First-principles data

ScZrCoIr [F-43m] by r²SCAN -> L* 75, color coordinate a* -2, b* coordinate in CIELAB colour space 1, C* value in CIELAB color space 2
La3Mg3PdIn2 [P-62m] by r²SCAN -> L* 81, color coordinate a* -1, b* coordinate in CIELAB colour space 5, C* value in CIELAB color space 5
Ir3PdGe4 [Pm] by r²SCAN -> L* 73, color coordinate a* 1, b* coordinate in CIELAB colour space -1, C* value in CIELAB color space 1
Mg8Pt2Ge [C2/m] by r²SCAN -> L* 84, color coordinate a* 0.00, b* coordinate in CIELAB colour space 0.00, C* value in CIELAB color space 0.00